Computed values

Formula; Space group; System; Theory; E(ε) − E(0) [meV atom⁻¹]; Mean in-plane stress (negative in compression) [GPa]
SiGe4; R-3m, #166; ε_biax = +1% in the (11-20) plane; r²SCAN; 2.082; 1.693
FePd8Cu2; C2/m, #12; (001) in-plane biaxial strain of +2%, no out-of-plane cell relaxation; MACE-MPA-0 (machine-learned potential); 11.91; 6.155